Calculated properties

| Crystal | Space group | Functional | Result |
|---|---|---|---|
| HfPdAg | P4/nmm | r2SCAN | magnitude of the Pd quadrupole coupling constant 111 MHz; highest zero-field quadrupole resonance frequency of the Pd nuclei 33.4 MHz; Ag-site V_zz -5.00 ×10²¹ V/m²; asymmetry parameter η of the Ag EFG tensor 0.00 |
| LiPaTiS4 | Imma | r2SCAN | formation enthalpy -1.72 eV per atom |